DFT results

Formula, System, Method, Remark, Result
"interstitial Mo atom in amorphous hydrogenated silicon nitride, a-SiN:H, containing 20 at.% H", "charge state +1, averaged over cells", PBEsol on r2SCAN geometries, not checked against measurements; the glass is a bond-switching model; a lower path may be missing; an electronic state is unsure; a saddle is unconfirmed, diffusion barrier for 10 Å of travel starting at the global-minimum site 2.84 eV
atomic aluminum adsorbed on molybdenum (321), -, rev-vdW-DF2, -, minimum bond length from adsorbed-species aluminum to surface molybdenum 2.61 angstrom
aqueous-phase [Zn(C6H4O2)(H2O)4], "octahedral, singlet, ligand bound by 2 phenolic O; ligand, in any protonation state: catecholate", ωB97M-V/SMD//B3LYP-D4 with no outer waters, -, E(HOMO) -7.016 eV; E_LUMO (possibly a diffuse state) 0.505 eV; ΔE_solv (continuum model) -215.7 kJ mol⁻¹; dipole moment 16.01 D
gaseous Pt(PMe3), name: (trimethylphosphine)platinum, B2GP-PLYP-D3(BJ)//ωB97X-D3(BJ), not checked against measurements, vertical ionization potential 7.27 eV; IE_ad 7.07 eV